DFT results

r2SCAN + Landauer transport gives bcc Mo with interstitial C at its asymmetric 48.9° Σ51 grain boundary (1 -4 0)/(-10 -2 7) (site ranked 77 of 123 from the most stable by a learned potential, 0.81 solute atoms per nm²) (remark: this method missed its lab check on pure metals' clean boundaries) a specific resistance added to the clean boundary's of 0.047 fΩ m², a specific resistance of 1.07 fΩ m², a mean electron reflection probability (incident from the (1 -4 0) grain) of 57.5 %, a mean electron reflection probability (incident from the (-10 -2 7) grain) of 55.3 % and a Landauer conductance per area of 0.5290 ×10¹⁵ S/m².
PBEsol + Landauer transport gives Ni at the Σ7 (21-30)[0001] STGB in hcp Ru (substituting for Ru, 3.28 solute atoms per nm²) (remark: the same calculation in r2SCAN missed its lab check on pure metals' clean boundaries; the solute changed the boundary's structure; may not be converged) a specific resistance added to the clean boundary's of -0.017 fΩ m², a specific resistance of 0.562 fΩ m², a mean electron reflection probability of 45.0 % and a Landauer conductance per area of 0.8009 ×10¹⁵ S/m².